{"formula": "tetragonal LaMnSi", "sg": "P4/nmm", "xc": "PBEsol", "magnetic moment [μB per atom]": 0.59, "expt.": "saturation moment per atom = 0.08 μB (PbFCl type)"}
{"formula": "cubic NiIrP", "sg": "F-43m", "xc": "r²SCAN", "magnetic moment [μB per atom]": 0.00}
{"formula": "tetragonal ScTiP", "sg": "P4/nmm", "xc": "r2SCAN+rVV10", "remark": "the magnetic order is undecided", "magnetic moment [μB per atom]": 0.14}
{"formula": "orthorhombic Sc2Ni3Ga5", "sg": "Cmc21", "xc": "r²SCAN", "magnetic moment [μB per atom]": 0.00}
{"formula": "cubic Ni7Zn", "sg": "Fm-3m", "xc": "r²SCAN", "magnetic moment [μB per atom]": 0.54}
{"formula": "praseodymium stannate pyrochlore", "xc": "r²SCAN", "remark": "4f moments left out", "magnetic moment [μB per atom]": 0.00}
{"formula": "orthorhombic CsBiCl4", "sg": "Cmc21", "xc": "r2SCAN+rVV10", "magnetic moment [μB per atom]": 0.00}
{"formula": "orthorhombic LiHgI3", "sg": "Cmc21", "xc": "HSE06+D3", "magnetic moment [μB per atom]": 0.00}
{"formula": "rhombohedral CaPbSe2", "sg": "R-3m", "xc": "r2SCAN+rVV10", "magnetic moment [μB per atom]": 0.00}
{"formula": "BaSr2(AsO4)2", "sg": "R-3m", "xc": "HSE06", "magnetic moment [μB per atom]": 0.00}
{"formula": "cubic NaAg3HfS4", "sg": "P-43m", "xc": "r²SCAN", "magnetic moment [μB per atom]": 0.00}
{"formula": "hexagonal YHf3N4", "sg": "P63/mmc", "xc": "PBEsol", "magnetic moment [μB per atom]": 0.00}
{"formula": "cubic Na2Sn2Se3", "sg": "I213", "xc": "r2SCANh", "magnetic moment [μB per atom]": 0.00}
{"formula": "LaMg2Ni", "sg": "Cmcm", "xc": "r²SCAN", "magnetic moment [μB per atom]": 0.00}
{"formula": "CaP3", "sg": "C2/m", "xc": "HSE06", "magnetic moment [μB per atom]": 0.00}
{"formula": "rhombohedral Sr2Rh3Ge", "sg": "R-3m", "xc": "r²SCAN", "magnetic moment [μB per atom]": 0.00}
{"formula": "trigonal PbMn2F6", "sg": "P-31m", "xc": "r2SCAN+U", "remark": "the magnetic order is undecided", "magnetic moment [μB per atom]": 0.00}
{"formula": "tetragonal RaTaO2N", "sg": "P4/mmm", "xc": "r2SCAN+rVV10", "magnetic moment [μB per atom]": 0.00}
{"formula": "tetragonal Sr5Ti5O13", "sg": "P4/m", "xc": "r²SCAN", "remark": "the magnetic order is undecided", "magnetic moment [μB per atom]": 0.17}
{"formula": "monoclinic Ba15Zr4Ti12GeO48", "sg": "Cm", "xc": "HSE06", "magnetic moment [μB per atom]": 0.00}
{"formula": "orthorhombic Mn5FeCo6", "sg": "Cmmm", "xc": "r²SCAN", "magnetic moment [μB per atom]": 2.10}
{"formula": "monoclinic Bi3SeS3", "sg": "P21/m", "xc": "r2SCAN+rVV10", "magnetic moment [μB per atom]": 0.00}
{"formula": "SrZrSiO5", "sg": "C2/c", "xc": "r2SCAN+rVV10", "magnetic moment [μB per atom]": 0.00}
{"formula": "orthorhombic LiLa4NiO8", "sg": "Cmmm", "xc": "r²SCAN", "magnetic moment [μB per atom]": 0.00}
{"formula": "tetragonal Ba2AgScO4", "sg": "P4/mmm", "xc": "r²SCAN", "magnetic moment [μB per atom]": 0.00}
{"formula": "InVO4", "sg": "Cmcm", "xc": "r2SCAN+U", "magnetic moment [μB per atom]": 0.00}
{"formula": "tetragonal PbZrO3 (lead zirconate)", "sg": "I4/m", "xc": "HSE06", "magnetic moment [μB per atom]": 0.00}
{"formula": "tetragonal Fe5Ga2Si", "sg": "P4/mmm", "xc": "r²SCAN", "magnetic moment [μB per atom]": 1.46}
{"formula": "rhombohedral NaTlTi4(PO4)6", "sg": "R-3", "xc": "HSE06", "magnetic moment [μB per atom]": 0.00}
{"formula": "Ga2O3", "sg": "Pbcn", "xc": "r²SCAN", "magnetic moment [μB per atom]": 0.00}
{"formula": "rhombohedral Zn2SiO4 (zinc silicate)", "sg": "R-3", "xc": "HSE06", "magnetic moment [μB per atom]": 0.00}
{"formula": "cubic HfPd", "sg": "Pm-3m", "xc": "r²SCAN", "magnetic moment [μB per atom]": 0.00}